First-principles data

r2SCAN + one-dimensional multiphonon theory with HSE06 coupling run on α-quartz germanium(IV) oxide (space group P3121), nitrogen incorporated on the oxygen sublattice (N_O), total magnetic moment 2 μB for q = +1 and 1 μB for q = 0 (remark: the same atoms are lower as another defect; from an extrapolated curve; other routes probably dominate; depends on where the coupling is taken; such values missed their lab check badly, and real capture can be far faster) finished: direct multiphonon-emission cross section for conduction-band electron capture at 300 K, q = +1 = 6e-20 cm²
HSE06 + one-dimensional multiphonon theory run on 4H-SiC (space group P63mc), Sc on Si's site next to a vacancy of C, on the hexagonal site of C and the quasi-cubic site of Si, net spin 0 μB at charge +1 and 1 μB at charge 0 (remark: other routes probably dominate; such values missed their lab check badly, and real capture can be far faster) finished: hole trapping cross-section at 300 K, direct multiphonon mechanism, trap charge 0 before capture = 3.3e-20 cm², hole trapping cross-section at 150 K, direct multiphonon mechanism, trap charge 0 before capture = 1.5e-20 cm², hole trapping cross-section at 450 K, direct multiphonon mechanism, trap charge 0 before capture = 9.2e-20 cm², direct multiphonon hole capture coefficient at 300 K for the defect in charge state 0 = 3e-13 cm³/s, apparent activation energy E_σ for hole capture at charge 0, from the cross-section near 300 K = 0.05 eV
binary-encounter-Bethe (BEB) theory on Hartree-Fock orbitals with an ωB97M-V threshold run on gaseous SbCl2(NHtBu), name: (tert-butylamido)dichloroantimony (remark: not checked against measurements) finished: Maxwellian-averaged ionization rate coefficient at an electron temperature of 2 eV = 4.8e-16 m³/s, Maxwellian-averaged ionization rate coefficient at an electron temperature of 3 eV = 4.1e-15 m³/s, Maxwellian-averaged ionization rate coefficient at an electron temperature of 5 eV = 2.8e-14 m³/s, Maxwellian-averaged ionization rate coefficient at an electron temperature of 10 eV = 1.5e-13 m³/s
LAK on r2SCAN geometries run on amorphous In-Ga-Zn-O (In:Ga:Zn = 2:1:2), O atom (bonded to 2 Ga and 1 Zn at 1.80 to 2.00 Å), undefected host, quenched structure no. 6 (remark: such values missed their lab check; a learned potential made the glass) finished: ¹⁷O C_Q = 6.46 MHz
RPBE on r2SCAN+rVV10 geometries run on a shorted capacitor of polar (Pca21) Hf0.5Zr0.5O2 (001) between W(110) electrodes, 8 cation planes thick, ordered alloy, at +1% biaxial strain, bcc W strained to fit the film, abrupt single-domain model, polarization counted from cubic fluorite (remark: the same calculation in r2SCAN+rVV10 missed its lab check; includes any change in the interface's bonding) finished: electron barrier change ΔΦ_n upon polarization switching (away from the electrode minus toward it) = -0.51 eV
r2SCAN molecular dynamics run on tungsten(IV) selenide (WSe2), W PKA, 2H, PKA with 6 Se neighbours, 150 atoms, T = 0 K, r2SCAN+rVV10 lattice, direction [-0.32 1 -0.68 -0.47], 16° from the closest bond vector, passing 0.7 Å from the Se atom 2.4 Å ahead, one run with E_PKA = 39.1 eV finished: final N_int + N_off-site + N_antisite = 3, number of atoms that replaced another atom of the same element = 0.00, final PKA displacement = 3.6 Å
HSE06 on r2SCAN geometries run on amorphous Ga-Zn oxide (Ga:Zn = 1:1), Zn atom (neighbours O at 1.91, 1.94, 1.97 and 2.47 Å; nearest metal Ga at 2.80 Å; 2.73 Å from the defect) at an O vacancy (charge +2; the missing O was bonded to 2 Ga and 1 Zn; nearest metals Ga at 2.0 Å, Ga at 2.4 Å, Zn at 2.7 Å, Ga at 3.5 Å and Ga at 3.7 Å) (remark: such values missed their lab check; a learned potential made the glass) finished: QCC C_Q for Zn-67 = 39.1 MHz, quadrupole asymmetry parameter η = 0.49
PBEsol ΔSCF on r2SCAN+rVV10 geometries run on HfO2(-111) (monoclinic, fluorinated, F coverage 18.3 nm⁻²), surface O atom (bonded to 3 Hf; 3.3 Å below the adsorbate-free surface's top heavy atom; one of 2 alike) beside intact adsorbed SiMe3(OMe), coverage 0.76 × 10¹⁴ cm⁻² (remark: its lab check passed, but had no case like this; the surface is metastable, as it has a lower form; a bond of the surface opens) finished: BE(O 1s) relative to E_vac of the surface prior to adsorption (single-line experimental calibration) = 537.40 eV, ΔE_B(O 1s) relative to the substrate line = -0.43 eV
HSE06-D3(BJ)//r2SCAN+rVV10 run on otherwise clean AlN(10-10), reaction GaCl2* → GaCl* + Cl* (decomposition of an adsorbed fragment; the group's Cl moves to a surface Al atom that is three or more bonds from its site, and its Ga atom bonds to a surface N atom that is two bonds from its site) at two bonded surface atoms (Al-H and N-GaCl2), 1.23 nm² cell (remark: r2SCAN+rVV10 missed its lab check on barriers; the surface rearranged as it relaxed) finished: barrier height relative to the starting point of the path = 0.18 eV, activation energy of the backward reaction = 0.01 eV
HSE06+D3(BJ) run on O vacancy with added 2 F near the interface of amorphous Al2O3 on SnO(001), 1.1 Å from interface 1 on the amorphous Al2O3 side (remark: one site in one model) finished: integrated spin density in charge state 0 = 0.00 μ_B
PBEsol run on polar o-HfO2 co-doped on the cation sublattice with Sr (6.25%) and Mo (6.25%), stress-free, Hf28Sr2Mo2O64 SQS supercell, one configuration (remark: not checked against measurements) finished: lattice constant a = 5.248 Å, lattice parameter b = 5.050 Å, c-axis lattice constant = 5.075 Å
RPBE run on near-interfacial V_O in a stack of nitrided SiO2 on the polar basal planes of 4H-SiC, 0.6 Å into the amorphous SiO2 from interface 2, the C face, (000-1), of 4H-SiC against nitrided SiO2, total charge 0, reaction: Si-C + H2O → Si-OH + H-C (remark: one path at one site in one model; an end point may not be fully relaxed; may include a change elsewhere in the stack; not checked against measurements) finished: reverse energy barrier = 1.87 eV
r2SCAN run on zincblende zinc monosulfide, hydrogen incorporated on the sulfur sublattice (H_S) finished: d_NN(H–Zn) at q = -1 = 1.68 Å, Δr(H) from the lattice site, q = -1 = 1.32 Å
RPBE//rev-vdW-DF2 run on CHCHCHCHCHCH adsorbed on Ir(100) (remark: the same calculation in rev-vdW-DF2 missed its lab check) finished: formation energy relative to CH4(g) and H2(g) = 5.89 eV
r2SCAN+rVV10 run on otherwise H-terminated Si(001)-(2×1), reaction GeH3C4H9(g) → GeH2C4H9* + H* (dissociative adsorption) at neighbouring atoms of two dimers in one row (bare Si and bare Si), cell cross-section 2.36 nm² parallel to the surface finished: ΔZPE_ads before reaction = 0.00 eV, change in zero-point energy from the separated reactants to the product = 0.02 eV
r2SCAN run on ZnTe (F-43m) at a substitutional Ga doping level of 2.8×10²⁰ cm⁻³ (Zn-site dopant fraction x = 1.56%), periodic impurity array (q = 0), undoped r2SCAN+rVV10 latt. params., w/o SOC (remark: not checked against measurements; its carriers are neither clearly free nor bound) finished: calculated mean energy of the in-gap dopant band (majority spin, VBM = 0) = 1.57 eV, calculated energy of the in-gap impurity band bottom in the majority-spin channel with respect to the valence band edge = 1.32 eV, calculated highest energy of the dopant-induced gap band in the majority spin channel with respect to the VBM = 1.63 eV, occupied fraction of the impurity-derived majority-spin gap states = 97 %, Ga character of the majority-spin in-gap impurity band = 30 %, projection of the spin-up (majority) in-gap impurity band onto the atoms adjacent to Ga = 49 %
r2SCAN+rVV10 run on amorphous phase of SrTiO3, reaction Ti-O + H2 → Ti-H + H-O of one molecule with one Ti-O bond, at one 1.99 Å bond picked as typical, with the attacked Ti bonded to 5 O, and the leaving O to 2 Ti and 2 Sr at angles of 86°, 97° and 101° to the bond, with the molecule beside it, before it reacts (remark: a learned potential made the glass) finished: atoms-in-molecules (AIM) charge on the Ti undergoing attack = 2.22 e, net atomic charge of the leaving O from Bader analysis = -1.30 e, q_Bader(attacking H of the molecule) = -0.03 e, AIM charge on the hydrogen atom being transferred = 0.01 e
ωB97X-D3(BJ) run on gas-phase reaction SiF4 + CH3C(O)OH → SiF3OC(CH3)(O) + HF finished: reaction entropy ΔS_r (298 K, 1 bar) = -9.1 J/(mol K), zero-point energy correction to the reaction enthalpy = -8.3 kJ mol⁻¹
DD-r2SCAN run on MgO (space group Fm-3m), Sc on Mg's site next to Ti on Mg's site, in its lowest form at each charge (remark: not checked against measurements) finished: ε(1+/0) − E_v = 6.97 eV, d(E_T − E_V)/dp, +1/0 level = 6 meV/GPa, rate of change with pressure of E_C − E_T for the (+1/0) level = 59 meV/GPa
r2SCAN run on beta-gallium sesquioxide (space group C2/m), defect pair of indium incorporated on the gallium sublattice and interstitial oxygen (In_Ga–O_i), ground-state configuration in each charge state (remark: the pair may not be bound; the supercell may bias an open shell's anisotropy; not checked against measurements) finished: change in formation energy per unit tensile biaxial strain in the (001) plane for charge state +1 with the Fermi level at the valence band maximum = -234 meV/%, rate of change of formation energy with axial tensile strain, stress applied along [100] only, charge +1, electron chemical potential at the valence band maximum = -31 meV/%
PBEsol run on Ru54Al36N10 in the amorphous state, generated by melt quenching (remark: a learned potential made the glass) finished: typical distance from each N atom to its closest N neighbor = 2.93 Å, typical nearest-neighbor distance d_NN from N sites to Al atoms = 1.97 Å, typical nearest-neighbor distance d_NN from N sites to Ru atoms = 1.99 Å, typical distance from each Al atom to its closest Al neighbor = 2.69 Å, typical nearest-neighbor distance d_NN from Al sites to Ru atoms = 2.48 Å, typical distance from each Ru atom to its closest Ru neighbor = 2.55 Å
r2SCAN run on As substituting for Si at the coincidence interface of tetragonal MoSi2(110) with TiN(001), 1.06 nm² of interface per solute atom, surface cell ratio 6:12, relative rotation 1.7°, residual TiN strain 2.7% / -3.8% (remark: this method missed its lab check; an idealized interface, with no sites tried inside the TiN) finished: solute-induced change in the work of separation per solute atom in the Rice-Wang model, solute on the MoSi2 side after fracture (negative = embrittling) = -0.18 eV, change in work of separation per unit area, solute on the MoSi2 fracture surface = -0.03 J/m^2
transition-state theory on rev-vdW-DF2//r2SCAN+rVV10 run on amorphous Al2O3 slab carrying 7.2 F atoms per nm² of surface, etch step HBr(g) → Br (on 1 Al) + H (on 1 O), with the surface's O-Al and O-Al parted (HBr splitting its H-Br bond, starting over Al and O), computational cell spanning 1.11 nm² in the surface plane (remark: not checked against measurements; a lower path may exist; a surface atom is also pulled from its site; one patch of a glass that a learned potential made; the surface is metastable, as it has a lower form) finished: base-10 logarithm of the reaction rate in s⁻¹ per unoccupied site, starting from the gaseous reactant at 1 Torr and 600 °C = 4.2, log10 of the forward rate constant (s⁻¹) at 25 °C, starting from the adsorbed reactant = 7.2, log10 of the forward rate constant (s⁻¹) at 250 °C, starting from the adsorbed reactant = 9.7, log10 of the forward rate constant (s⁻¹) at 600 °C, starting from the adsorbed reactant = 11.0
r2SCAN+rVV10 run on otherwise H-terminated Ge(001)-(2×1), reaction Br* + H* → HBr(g) (recombinative desorption) at the two atoms of one dimer (Ge-Br and Sn-H), cell cross-section 2.56 nm² parallel to the surface finished: ΔE_ZPE of the reaction, with the products at infinite separation = -0.04 eV
TASK on r2SCAN+rVV10 geometries run on short-circuited Ru(0001)/ZrO2(111)/Ru(0001) capacitor with a polar Pca2_1 film, 6 cation planes thick, hcp Ru strained to fit the film, abrupt single-domain model, polarization counted from cubic fluorite, with 1/2 N added for each outermost cation at its top interface, at the bottom electrode (remark: the same calculation in r2SCAN+rVV10 missed its lab check; includes any change in the interface's bonding) finished: electron barrier change ΔΦ_n upon polarization switching (away from the electrode minus toward it) = -0.21 eV
harmonic transition-state theory on r2SCAN+rVV10//rev-vdW-DF2 run on SiH3Cl* → SiH3* + Cl* on Si-terminated tetragonal WSi2(112) with 14.5 preadsorbed Si atoms/nm², 1.24 nm² of surface per periodic cell (remark: the same calculation in rev-vdW-DF2 missed its lab check on clean surfaces' barriers; the surface itself rearranges; the search may have missed a lower arrangement of the layer) finished: log₁₀(k_−1/s⁻¹), reverse step, per site with θ = 1 for each reacting adsorbate, T = 300 °C = -4.9
DD-PBE0 on r2SCAN+rVV10 geometries run on rock-salt CaO with 2 Sr for Ca in 16 formula units, one quasi-random cell, stress-free, space group Fmmm (remark: not checked against measurements) finished: calculated band gap = 6.05 eV
r2SCAN run on atom of tungsten in place of titanium at the coherent boundary between the (001) face of C54 TiSi2 and the O-terminated (0001) face of α-quartz SiO2, a single solute atom per 0.59 nm², 1:1 in-plane cell ratio, misoriented by 0.1°, SiO2 strained -2.9%/-3.4%, shortest axis taken as a and longest as c (remark: this method missed its lab check; an idealized interface, with no sites tried inside the SiO2; the host has moments that may be an artifact; the conductor would break within itself first; the fracture surfaces are metastable; the bare oxygen-rich face may have a lower form) finished: solute-induced change in the work of separation per solute atom in the Rice-Wang model, solute on the TiSi2 side after fracture (negative = embrittling) = -0.20 eV, change in work of separation per unit area, solute on the TiSi2 fracture surface = -0.05 J/m^2
RPBE on rescaled r2SCAN geometries run on Al3Pd2 (space group P-3m1), substrate-free layer, 1.48 nm thick, parallel to the (11-20) plane, conduction along [1-100] at 300 K, 7 atomic planes thick (remark: not checked against measurements) finished: ballistic electrical conductance per unit width with a rigid -0.2 eV shift of the Fermi level = 9.85 G₀/nm, ballistic electrical conductance per unit width with a rigid -0.1 eV shift of the Fermi level = 10.2 G₀/nm, ballistic electrical conductance per unit width with a rigid +0.1 eV shift of the Fermi level = 9.49 G₀/nm, ballistic electrical conductance per unit width with a rigid +0.2 eV shift of the Fermi level = 9.68 G₀/nm
harmonic transition-state theory on RPBE//rev-vdW-DF2 run on Si3H8* + Cl* -> SiH3SiH2SiH2* + HCl* on Co/Si-terminated CoSi(100), Cl precoverage 8.5 per nm², 1.17 nm² of surface per periodic cell (remark: the surface itself rearranges; the layer rearranges into a higher form than its reference, and a lower one may exist; the barrier may be too high, as the path starts above the reactants' lowest state) finished: log₁₀(k_−1/s⁻¹), reverse step, per site with θ = 1 for each reacting adsorbate, T = 300 °C = -8.6
rev-vdW-DF2//r2SCAN+rVV10 run on (-111) face of β-ZrF4, reaction Zr* + 4 F* + 3 HCOOH(g) → Zr vacancy + ZrF(HCOO)3(g) + 3 HF(g) at a top Zr atom (originally bonded to 6 F), simulation cell with a 1.80 nm² cross-section parallel to the surface (remark: r2SCAN+rVV10 missed its lab check on which materials etch) finished: total reaction energy per atom removed = 2.75 eV
r2SCAN ΔSCF on HSE06 geometries run on HfO2/nitrided SiO2 on Si(001), Hf atom (bonded to 7 O at 2.02 to 2.55 Å; 1.9 Å into the amorphous HfO2 from the SiO2/HfO2 interface nearest the channel's upper face) in a stack (remark: atoms' shifts narrowly missed their lab check; one small model of the interface; a final state kept from drawing electrons into an empty level; the frozen core made Hf's shifts 21% too large in test molecules) finished: hafnium 4f binding energy minus its average over the interior of the amorphous HfO2 layer = 0.38 eV